| formula | space group | case | theory | remark | result |
|---|---|---|---|---|---|
| In2O3 in the amorphous phase | - | O atom (bonded to 4 In; 3.55 Å from the defect) at interstitial H (charge -1; as a hydroxyl; nearest metals In at 2.6 Å, In at 2.6 Å, In at 2.8 Å, In at 2.9 Å and In at 3.0 Å) | r2SCAN | not checked against measurements; a learned potential made the glass; it may ionize in a larger cell; metals trap two of the electrons, and in HSE06 such forms are almost never as stable as charge +1; includes a lasting rearrangement of the glass; without the cell's charged background, about 0.2 eV higher per unit of positive charge; with the core hole its sign may differ | O 1s BE shift (initial state only) vs. mean O BE of the defect-free film 0.42 eV; initial-state O 1s core-level binding energy shift relative to the same atom in the defect-free structure -0.03 eV |
| P in place of Al at the Σ11 (113)[1-10] symmetric tilt boundary of an L1_2 Al3Sc bicrystal | - | one solute per 1.11 nm² of boundary area | RPBE | not checked against measurements | solute-induced change in the work of separation per solute atom in the Rice-Wang model, lowest-energy site on either fracture surface (negative = embrittling) -0.88 eV |
| glassy AlF3 | - | reaction Al(Me2amd)* + F* + H(Me2amd)(g) → Al(Me2amd)2* + HF(g) (Me2amd = N,N'-dimethylacetamidinate) at a top Al atom (originally bonded to 5 F), surface unit cell of 1.39 nm² | rev-vdW-DF2//r²SCAN+rVV10 | not checked against measurements; one site of one small amorphous model | ΔE_rxn for the ligand-uptake step 0.01 eV |
| HfN | Fm-3m, #225 | Hf-site Mo | optB86b-vdW on r²SCAN geometries | not checked against measurements | E_sol(Mo), μ_Mo = E_bulk(Mo), μ_Hf = E_bulk(Hf) 2.75 eV |
| GaSb-I | - | Ga-site Ni | r²SCAN+rVV10 | this charge state isn't settled | Ni local moment for q = 0 (PAW sphere) 0.66 μB; Ni local moment for q = -2 (PAW sphere) 0.50 μB |
| In-Ga-O in the amorphous phase (In:Ga at. ratio 1:5) | - | O atom (bonded to 1 In and 2 Ga; 3.51 Å from the defect) at an O vacancy (charge +2; the missing O was bonded to 3 Ga; nearest metals Ga at 1.7 Å, Ga at 2.1 Å, Ga at 2.2 Å, Ga at 2.4 Å and Ga at 3.2 Å) | LAK on r²SCAN geometries | such values missed their lab check; a learned potential made the glass | nuclear quadrupole coupling constant C_Q of ¹⁷O 5.01 MHz |
| reduced-density amorphous InGaZnO4 (ρ = 5.53 g cm⁻³) | - | In atom (neighbours O at 2.06, 2.15, 2.20, 2.22, 2.23 and 2.23 Å; nearest metal Zn at 3.07 Å; 5.24 Å from the defect) at an O vacancy holding one H (charge 0; as H on metal; the missing O was bonded to 2 In and 1 Zn; nearest metals Zn at 1.9 Å, In at 2.2 Å, In at 2.2 Å, In at 3.2 Å and Zn at 3.2 Å) | LAK on r²SCAN geometries | a learned potential made the glass; it may ionize in a larger cell; this form is never the stable one in HSE06 | integrated s spin density within the atom's PAW sphere 0.001 electrons; p-electron spin moment of the atom within its PAW sphere 0.000 electrons; d-projected spin population within the atomic PAW sphere 0.001 electrons |
| Rh | Fm-3m | cleavage through a sheet of Mg on Rh sites in the (111) plane, 4.0 Mg per nm² or 1 per 4 primitive cells of the plane, neutral cell, cut between atomic planes 2.19 Å apart | PBEsol on rescaled r²SCAN geometries | not checked against measurements; may be of another magnetic state | relaxed cleavage energy (sum over both faces) 4.56 J m-2 |
| surface step Ru(CO)5(ads) → Ru(CO)4(ads) + CO(ads) on CsCl-structured RuSi(110) with mixed Ru/Si termination | - | - | rev-vdW-DF2 | it probably has a faster way to split; further bonds break past the saddle | r(Ru···C) of the scissile bond in the transition structure 2.48 Å; magnitude of the imaginary frequency at the transition state in the rigid-slab approximation 43 cm-1; net adsorbate charge at the transition state from Bader analysis -0.52 e; ZPE difference between transition state and initial state 0.00 eV |
| Ge-I | - | F in an interstitial position neighboring a Ge vacancy, at the measured lattice, charge +1, atom: F with 1 Ge at 1.84 Å, part of the defect | PBEsol ΔSCF on r²SCAN geometries | such values missed their lab check, which had only other elements; one k-point can split like atoms by about 0.3 eV; less sure, as charge may have moved towards the hole | ΔEB(F 1s) relative to F_i (q = -1) 1.99 eV |
| aqueous conversion of [GaCl2(OH)(H2O)2] (trigonal bipyramidal, singlet) to [GaCl2(OH)(H2O)] (tetrahedral, singlet) | - | any H2O consumed or released counted as liquid water | LC-ωPBE-D3(BJ)/SMD//B3LYP-D4 with no outer waters | not checked against measurements | change in standard Gibbs free energy at 25 °C -13.1 kJ/mol |
| non-crystalline Al2O3 carrying 7.2 fluorine atoms per nm² of surface | - | surface Al atom (bonded to F and 3 O; 1.6 Å below the adsorbate-free surface's top heavy atom) beside intact adsorbed ClF3, θ = 0.90 nm⁻² | HSE06 ΔSCF on r²SCAN+rVV10 geometries | its lab check passed, but had no case like this; one small patch, and a learned potential made the glass; the surface is metastable, as it has a lower form; partly dissociated, with a bond stretched by over 18%; a bond of the surface opens | Al 2p3/2 binding energy shift relative to the substrate peak -0.10 eV |